{"formula": "Zn3Mg2Se4Te(11-20) surface", "sg": "R3m, no. 160", "case": "slab thickness = 6.2 Å", "xc": "WC", "ionization energy [eV]": 5.64}